{"formula": "RbLi2I2Br", "sg": "Pnma, orthorhombic", "xc": "DD-r²SCANH with spin-orbit coupling", "theoretical bandgap [eV]": 6.31}
{"formula": "Bi3SbAs2", "sg": "Cm, monoclinic", "xc": "r2SCAN", "formation energy per atom [eV per atom]": -0.02}
{"formula": "Sr3Ga4Al3Ge16", "sg": "P-43n, cubic", "xc": "r2SCAN", "formation energy per atom [eV per atom]": -0.19}
{"formula": "AlGe2P", "sg": "R3m", "case": "temperature: 300, grain: 20", "xc": "Boltzmann equation in PET-MAD, on a structure that the potential relaxed and DFT didn't", "orientationally averaged lattice thermal conductivity κ_lat with grain-boundary scattering (d = 20 nm, T = 300 K, ML potential, BTE) [W/(m·K)]": 7.75}
{"formula": "BaCu2Se2", "sg": "I4/mmm, tetragonal", "xc": "r2SCAN", "magnetic moment per atom [Bohr magnetons per atom]": 0.00}
{"formula": "AuHg3", "sg": "Pm-3m, cubic", "xc": "r2SCAN", "average volume per atom [Å^3/atom]": 21.8}
{"formula": "MgGe3Te4", "sg": "R3m, rhombohedral", "xc": "r²SCAN+rVV10", "magnetic moment per atom [Bohr magnetons per atom]": 0.00}
{"formula": "InGaO3", "sg": "R-3, rhombohedral", "case": "temperature: 300, bands: hse06, carriers: electrons, doping: 19", "xc": "AMSET (r²SCAN's bands fitted to HSE06's, with spin-orbit coupling)", "Seebeck coefficient calculated with AMSET at 300 K and an electron concentration of 10¹⁹ cm⁻³ [μV/K]": -103, "AMSET-calculated power factor (PF) at 300 K, maximised over electron concentration [μW/(cm K²)]": 3.7, "AMSET-calculated best-axis power factor (PF) at 300 K, maximized over electron concentration [μW/(cm K²)]": 3.8, "AMSET n-type PF_best/PF_worst at 300 K and the optimal doping for the best axis": 1.0, "peak n-type ZT at 300 K with an assumed lattice thermal conductivity": 0.11}